First-principles data

Compound  Symmetry  System  Functional  Remark  Result
tetragonal Cs1 F4 Fe1  P4/nmm  neutral Fe-site vacancy (VFe), 24-atom simulation cell  r²SCAN  not the ground state  net spin moment of the cell 14 μB; largest spin moment on one atom 4.284 μB
Y4Ge7  P21  neutral Ge vacancy (site 3 of 4), 44-atom cell, Y-rich  r2SCAN+rVV10  doubtful: it includes the strain energy of another functional's geometry  formation energy -1.10 eV